formula	case	method	in-plane strain perpendicular to the loading direction [%]
ordered W0.5Mo0.5Se1.5Te0.5	sheet, uniaxial Δa/a_0 = -1.5%, with a the shortest lattice vector	PBEsol	0.267
ZrPtS4	sheet, uniaxial Δa/a_0 = +1.6%, with a the shortest lattice vector	PBE	-0.325
NbW3S8	sheet, +2.4% uniaxial strain along a shortest lattice vector	PBEsol	-0.587
TiPtSe2Te2	sheet, +1% uniaxial strain along a shortest lattice vector	r2SCAN	-0.172
ordered Sn0.75Ge0.25S2	sheet, uniaxial Δa/a_0 = +1%, with a the shortest lattice vector	PBEsol	-0.249
MoReSe4	sheet, uniaxial Δa/a_0 = +1.5%, with a the shortest lattice vector	PBE	-0.288
HfNbSe4	sheet, +1% uniaxial strain in its plane, at right angles to a shortest lattice vector	PBEsol	-0.169
Sb2Ge3O9	sheet, uniaxially strained in-plane by +1.5%, normal to a shortest lattice vector	r2SCAN	0.303